antipolar orthorhombic (Pbca) HfO2, clamped to the polar phase's (111) plane at +1% biaxial strain, in its own lowest orientation
functional: r2SCAN+rVV10
effective number of nearest neighbors of Hf: 6.9
mean bond length at Hf sites: 2.143 Å
effective number of nearest neighbors of O: 3.5
mean bond length at O sites: 2.141 Å